DFT results

compound  space group  system  method  out-of-plane strain normal to (0001) [%]
MgS (magnesium sulfide)  P6_3mc  -2.4% biaxial strain in the (0001) plane  LDA  2.248
InGaO3  R-3  -0.8% biaxial strain in the (0001) plane  GGA-PBEsol  0.727
InGaPAs  R3m  -1% biaxial strain in the (0001) plane  GGA-PBE  0.493
GaAlPSb  R3m  -0.75% biaxial strain in the (0001) plane  GGA-PBEsol  0.373
HfTe2 (hafnium ditelluride)  P-3m1  +2.4% biaxial strain in the (0001) plane  PBE+D3(BJ)  -1.097
GaAlN2  P3m1  -3% biaxial strain in the (0001) plane  GGA-PBEsol  1.546
W2Sn2S5Te3  P3m1  -0.5% biaxial strain in the (0001) plane  r2SCAN+D3(BJ)  0.212
WMoS2Se2  P-6m2  +3% biaxial strain in the (0001) plane  PBE+D3(BJ)  -1.027
ScInN2  R-3m  -1% biaxial strain in the (0001) plane  GGA-PBEsol  0.573
PbGe2Te3  P-3m1  +1% biaxial strain in the (0001) plane  GGA-PBE  -0.825
Hf2NbTi2C5  R3m  -0.75% biaxial strain in the (0001) plane  GGA-PBE  0.414
Au2In6Sn  P-3m1  -2.4% biaxial strain in the (0001) plane  r²SCAN  1.932
TaNbV3Mn  R3m  +1% biaxial strain in the (0001) plane  GGA-PBE  -1.013
β-germanium nitride  P6_3/m  +3% biaxial strain in the (0001) plane  GGA-PBEsol  -1.174
LaCeO3  P3m1  +1.6% biaxial strain in the (0001) plane  GGA-PBEsol  -2.052
CuZnS2  P3m1  +1% biaxial strain in the (0001) plane  GGA-PBEsol  -0.704